DFT results

3C-silicon carbide, P$_{\mathrm{Si}}$-B$_{\mathrm{Si}}$ associate, 3C polytype, charge 0, Cs symmetry, atom: the defect's B, with 4 C as neighbours
functional: r²SCAN
on-site IFC along the stiffest principal axis (rest of the lattice fixed): 16.3 eV/Å²
intermediate principal value of the onsite force-constant tensor Φ$_{ii}$ (all other atoms clamped): 16.0 eV/Å²
on-site IFC (softest axis, other atoms fixed): 13.4 eV/Å²